Computed values

Formula; Symmetry; System; Functional; Remark; Result
MgGeN2; R-3m; -; DFT (PBEsol); -; "longitudinal wave velocity of the polycrystalline aggregate 8.582 km/s; transverse wave speed cT in a polycrystalline solid 5.284 km/s; Debye temperature from elastic constants 820.9 K"
Ba2Mg2FeF10; C2/m; -; PBE+U; -; atomic volume 14.1 A^3/atom
monoclinic ordered Ge0.25Si0.75; Cm; +2% [001] uniaxial strain, lateral dimensions fixed; RPBE; -; conduction-band effective mass 0.26 m₀
cubic CdF2; -; -4.5% [110] uniaxial strain, lateral dimensions fixed; r2SCAN meta-GGA; doubtful; reciprocal of the direction-averaged inverse hole effective mass 2.720 m₀
tetragonal RbLaIrO4; I4mm; +2% biaxial strain parallel to (100); DFT (PBE); -; "density of states within about 0.2 eV of the Fermi energy 0.374 states/eV per atom; E_strained − E_unstrained 1.487 meV/atom; average of the two in-plane principal stresses (tension taken as positive) 2.885 GPa"
Fe2SbPSe6; -; ultrathin sheet, strained +1.5% along both in-plane axes; revPBE; -; net magnetization 0.18 μ_B/atom
WSSe; -; ultrathin sheet, strained -1% along both in-plane axes; r2SCAN meta-GGA; -; frequency of the lowest Γ-point optical mode (negative values denote imaginary frequencies) 204.6 1/cm
Ca2TiSnO6; P4mm; -; rVV10; -; atomic volume 13.6 A^3/atom
rhombohedral Ba3WO6; R-3; -0.8% biaxial strain parallel to (0001); PBE0@PBE; -; calculated Eg^dir 5.487 eV
trigonal PtNiAl3; P3m1; +2% biaxial strain parallel to (0001); MACE-MPA-0 (machine-learned potential); -; atomic volume 15.5 A^3/atom
tetragonal Fe5Co3Ni2; P4/mmm; -; r2SCAN meta-GGA; -; net magnetization 2.12 μ_B/atom
NbS2Cl2; -; ultrathin sheet, in the NbS2Br2 lattice; DFT (PBEsol); -; ionization energy 5.61 eV